Crystal  Symmetry  Case  Theory  Remark  Result  measured
Cd5S4Se  I4/m  -2% uniaxial strain along [001]  DFT-r2SCAN  -  volume 20.7 Å³/atom  -
rock-salt indium monoarsenide  No. 225  -  DFT-PBEsol  -  bulk modulus 73 GPa  bulk modulus 40.6 GPa (rock-salt, high-pressure phase, extrapolated to zero pressure, EDXD)
cubic VAu3  No. 221  spin arrangement: tetrahedral  DFT-PBEsol  -  mean distance to the nearest neighbour 2.863 Å  -
tetragonal BaCuSeF  No. 129  -  DFT (LDA)  -  hole mass (harmonic mean over directions) 0.630 m_e  -
orthorhombic In3Al2AsSb4  No. 44  using the In3Ga2AsSb4 cell parameters  DFT-HSE06  -  theoretical smallest direct gap 0.788 eV; median energy of the optical transitions 3.860 eV  -
tetragonal Sc2NbVO8  No. 119  -  DFT-PBEsol  -  theoretical band gap 2.95 eV  -
orthorhombic VPd5  No. 65  (100) biaxial strain, ε = -2.4%  DFT-PBEsol  -  volume 13.9 Å³/atom  -
tetragonal Ni8Zn  No. 139  -  HISS  doubtful: the cell isn't fully relaxed  density of states within about 0.2 eV of the Fermi level 0.236 states/eV per atom; spin polarisation near the Fermi level -9.38 %; largest spin moment on one atom 1.011 μB  -
orthorhombic Cr2TaMoC4  No. 25  uniaxial strain ε = +0.75% along [010]  N12  -  density of states within about 0.2 eV of the Fermi level 0.502 states/eV per atom  -
cubic Pd2MnGa  No. 225  at a pressure of 5 GPa  optB86b-vdW  -  net magnetic moment 1.02 μB/atom  -
rhombohedral BaGe7P12  No. 148  -  SCAN  -  mean electron effective mass 0.60 m_e  -
orthorhombic Cu2SnSe2Te  No. 44  -  DFT (LDA)  doubtful: it includes the strain energy of another functional's geometry  formation energy -0.18 eV/atom  -
orthorhombic FeInPb  No. 46  -  MACE-MPA-0 (machine-learned potential)  -  formation energy 0.23 eV/atom  -
AuAg2Bi4  C2/m  -  DFT-HSE06  -  formation energy 0.03 eV/atom  -
cubic Pd7Ge  No. 225  -  N12-SX  -  density of states within about 0.2 eV of the Fermi level 0.713 states/eV per atom  -
Al2Se5  C2/m  -  r2SCAN+D3(BJ)  -  hole mass (harmonic mean over directions) 0.815 m_e  -
Pb5MgSe3Te3  P3m1  -  DFT-r2SCAN  -  volume 30.5 Å³/atom  -
rhombohedral Pb2CdSnTe4  No. 160  uniaxial strain ε = -1.5% along [0001]  DFT-HSE06  -  volume 32.0 Å³/atom  -
trigonal Ba3CaHf2Se8  No. 164  -  M05-2X  -  theoretical smallest direct gap 5.009 eV  -
orthorhombic Co5Fe  No. 65  using the Cu5Fe cell parameters  OFR2  -  net magnetic moment 1.90 μB/atom  -
Ti3SiO  Cmcm  -  HISS  -  volume 12.7 Å³/atom  -
Fe7Ni3  C2/m  +2% uniaxial strain along [001]  DFT-PBEsol  -  lattice constant a 12.94 Å; lattice constant b 3.369 Å; lattice constant c 5.097 Å; density 8.635 g/cm³; mean distance to the nearest neighbour 2.441 Å; shortest distance from Ni to its first shell of neighbours 2.441 Å  -
rhombohedral Na5H4F  No. 166  (0001) biaxial strain, ε = +1%  DFT-r2SCAN  -  volume 13.5 Å³/atom  -
orthorhombic MoPtAu  No. 65  -  EAM (force field)  -  shear modulus (Hill average) 27.60 GPa; Young's modulus (Hill average) 78.19 GPa; Poisson's ratio (Hill average) 0.417; longitudinal speed of sound in a polycrystal 3.405 km/s; transverse speed of sound in a polycrystal 1.287 km/s; elastic Debye temperature 171.8 K  -